Calculated properties

| formula | space group | system | method | remark | result |
|---|---|---|---|---|---|
| cubic Cu | Fm-3m | decohesion at a (111) layer of antimony atoms substituting for copper, 4.52 Sb atoms/nm² (1 per 4 primitive in-plane cells), charge-neutral supercell, cleavage plane between atomic layers 2.06 Å apart, Sb in the crystal prior to cleavage | r²SCAN | - | partial charge on antimony from Bader analysis 0.15 e; closest Sb-Cu contact 2.527 Å; out-of-plane expansion at the sheet 0.29 Å |
| extra Sb atom in organosilicate glass (SiCOH) with one methyl group to each Si | - | charge q = 0, average of all cells | r²SCAN | the glass is a bond-switching model; an electronic state is unsure | Sb Bader charge, transition-state configuration of migration 0.14 e; total magnetization at the diffusion saddle point 1.7 μB; Sb nearest-neighbor distance at the top of the migration barrier 2.35 Å; E_strain of the glass (transition state of migration) 1.27 eV |
| an extra Sb atom in hydrogenated amorphous silicon nitride (SiN:H) with 20% H | - | charge +1, mean over cells' lowest sites | r²SCAN | the glass is a bond-switching model; the guest binds to a flaw of the glass in some cells | Bader partial charge of antimony 1.17 e; spin moment of the whole cell (N↑ − N↓) 0 μB |
| cubic ZnSe | F-43m | Sb_Se at the (111) intrinsic stacking fault, defect charge of -1 | r²SCAN | - | QTAIM charge of Sb in the site adjacent to the fault plane -0.52 e; distance between antimony and its closest atom, for Sb on the site nearest the fault plane 2.508 Å; Bader charge of Sb far from the fault -0.51 e; nearest-neighbor distance of Sb far from the fault 2.505 Å |
| one Sb adatom on free-standing graphene containing a V3 triple vacancy | - | in its adsorbed configuration | r2SCAN+rVV10 | - | Bader partial charge of antimony 1.21 e; shortest antimony–carbon distance 2.09 Å |
| hexagonal InN | P63mc | Sb_N at the inversion domain boundary with the IDB* structure on the (10-10) plane, defect charge of 0 | r²SCAN | - | QTAIM charge of Sb in the site adjacent to the fault plane -0.81 e; distance between antimony and its closest atom, for Sb on the site nearest the fault plane 2.603 Å; Bader charge of Sb far from the fault -0.75 e; nearest-neighbor distance of Sb far from the fault 2.615 Å; relaxation volume far from the fault 25.9 Å³ |